ScGa2AlO6 (R3), +2.4% shear strain between [11-20] and [1-100]; revPBE; CBM effective mass: 0.37 m0